InGaZnO4 (amorphous, low density, 5.24 g/cm³), Zn atom (bonded to 4 O; 3.02 Å from the defect) at an O vacancy holding one H (charge +1; as H on metal; the missing O was bonded to 2 Ga and 1 Zn; nearest metals Ga at 1.8 Å, Ga at 1.9 Å, Zn at 2.6 Å, Zn at 3.0 Å and Zn at 3.2 Å)
functional: HSE06 on r2SCAN geometries
remark: such values missed their lab check; a learned potential made the glass; the sign means little, as η is near 1
⁶⁷Zn quadrupole coupling C_Q (eQV_zz/h): -19.4 MHz

hydroxylated α-cristobalite SiO2(101) with 4.9 single silanols per nm², reaction Hf-O-H* + Zr(NMe2)4 → Hf-O-Zr(NMe2)3* + HNMe2 (next cycle's ligand exchange; following O-H* + HfCl4 → O-HfCl3* + HCl and then O-HfCl3* + H2O → O-HfCl2(OH)* + HCl and then O-HfCl2(OH)* + H2O → O-HfCl(OH)2* + HCl and then O-HfCl(OH)2* + H2O → O-Hf(OH)3* + HCl; the grafted Hf is bonded to one O and one OH of the surface), 1.63 nm² cell
functional: r2SCAN+rVV10
remark: this method missed its lab check on barriers
activation energy from the adsorbed state: 0.19 eV
apparent barrier referenced to separated reactants: -2.01 eV
reverse barrier from the adsorbed products: 0.99 eV
effective energy barrier including the desorption step (largest climb from any state to any later state): 1.38 eV